Computed values

Task: estimate the DFT-PBEsol result for SrLaAsSe in R3m.
Answer: cell volume per atom 29 A^3/atom

Q: What does DFT-HSE06 give for Nb₄W in I4/m?
A: The cell volume per atom is 17 A^3/atom.

Q: What does MEAM (force field) give for Fe₅CoNi₂ in I4/mmm (-1% (001) biaxial strain)?
A: The cell volume per atom is 12 A^3/atom.

Task: estimate the DFT-HSE06 result for ordered Mg₀.₂₅Cd₀.₇₅S₀.₇₅Se₀.₂₅ in Pmmm.
Answer: cell volume per atom 20 A^3/atom